DFT results

PBEsol predicts that a (010) slab of orthorhombic W2NbTaSi8 (Cmm2, #35) (thickness t = 8.0 Å) has a surface energy per unit area of 2.41 J/m^2.
PBE gives the (100) surface of TaMo (Cmmm) (8.0 Å film) (remark: doubtful: it includes the strain energy of another functional's geometry) a surface energy per unit area of 3.17 J/m^2.
PBEsol gives a (001) slab of orthorhombic Ti2CN (Pmmn, #59) (thickness t = 12.0 Å) a surface energy per unit area of 4.00 J/m^2.
PBEsol predicts that a (11-20) slab of rhombohedral Li2SbNbO6 (R-3, #148) (thickness t = 7.7 Å) has a surface energy per unit area of 1.33 J/m^2.
PET-OMAD-S+D3(BJ) (machine-learned potential) gives a (010) slab of monoclinic AlGaInAs3 (Cm, #8) (thickness t = 4.2 Å) a surface energy per unit area of 0.80 J/m^2.
PBE gives a (11-20) slab of trigonal B3P2Sb (P3m1, #156) (thickness t = 10.2 Å) a surface energy per unit area of 1.12 J/m^2.
AM05 predicts that a (11-20) slab of wurtzite zinc telluride (thickness t = 8.6 Å) (remark: doubtful: it includes the strain energy of another functional's geometry) has a surface energy per unit area of 0.22 J/m^2. In the lab, ZnTe (F-43m) shows a surface energy of 0.56 J/m² ((110) face, fracture energy, fracture experiments).
PET-OMat-S+D3(BJ) (machine-learned potential) predicts that a (010) slab of orthorhombic bismuth sulfoiodide (BiSI) (Pnma, #62) (thickness t = 6.2 Å) has a surface energy per unit area of 0.55 J/m^2.
PBEsol predicts that a (001) slab of B1 vanadium carbide (thickness t = 22.6 Å) has a surface energy per unit area of 1.47 J/m^2. In experiments on VC (Fm-3m), the mean surface energy is 1.35 J/m².
SevenNet-0 (machine-learned potential) predicts that the (100) surface of AlB2N3 (I-4m2) (6.8 Å film) has a surface energy per unit area of 1.62 J/m^2.
BLYP predicts that a (0001) slab of hexagonal Al3Lu (P6_3/mmc, #194) (thickness t = 4.6 Å) (remark: doubtful: it includes the strain energy of another functional's geometry) has a surface energy per unit area of 0.79 J/m^2.
SevenNet-l3i5 (machine-learned potential) gives the (010) surface of WMoSi4 (P21/m) (6.8 Å film) a surface energy per unit area of 1.64 J/m^2.
vdW-DF gives a (110) slab of tetragonal Ni4Mn (I4/mmm, #139) (thickness t = 3.4 Å) (remark: doubtful: it includes the strain energy of another functional's geometry) a surface energy per unit area of 2.42 J/m^2.
PET-MAD-S 1.6 (machine-learned potential) predicts that a (11-20) slab of trigonal PtSeTe (P3m1, #156) (thickness t = 5.9 Å) has a surface energy per unit area of 0.83 J/m^2.
r2SCAN predicts that the (100) surface of Co2C (Pnnm) (10.8 Å film) (remark: doubtful: it includes the strain energy of another functional's geometry) has a surface energy per unit area of 2.25 J/m^2.
PBEsol predicts that a (010) slab of orthorhombic NbTiO4 (Cmmm, #65) (thickness t = 10.1 Å) has a surface energy per unit area of 0.63 J/m^2.